Calculated properties

Q: What does HSE06 hybrid DFT give for Ta4Co3Ni (Amm2)?
A: The computed band gap is 0.0 eV.

Task: estimate the HSE06 hybrid DFT result for In4Hf2PbO12 (P1).
Answer: computed band gap 2.9 eV

Q: What does DFT-LDA give for CsRbReO4 (I-4)?
A: The computed band gap is 0.2 eV.

Q: What does GW (G0W0 from r2SCAN) give for antifluorite K2ReCl6 (remark: not the ground state)?
A: The computed band gap is 3.8 eV.

Q: What does mBEEF give for MgZrPd2 (Cmmm) (+3% equibiaxial strain in (100))?
A: The computed band gap is 0.0 eV.

Task: estimate the evGW@r2SCAN result for InYAl2N4 (P3m1) (-3% biaxial strain in the (0001) plane).
Answer: computed band gap 2.6 eV

Q: What does optPBE-vdW give for C4H6O2 (Fdd2) (at 2 GPa)?
A: The computed band gap is 4.8 eV.

Q: What does HSE06 hybrid DFT give for LuPd3B (Pm-3m)?
A: The computed band gap is 0.0 eV.

Q: What does r2SCAN meta-GGA give for Mg6STeSe4 (C2/m)?
A: The computed band gap is 2.1 eV.

Task: estimate the LDA (VWN) result for MgSc2Ir (P4/mmm) (+1% biaxial strain in the (110) plane).
Answer: computed band gap 0.0 eV

Q: What does HSE06 hybrid DFT give for HfSnPtS6 (P-31c)?
A: The computed band gap is 2.3 eV.

Q: What does r2SCAN0 give for PbAs4Se7 (P-3m1)?
A: The computed band gap is 1.4 eV.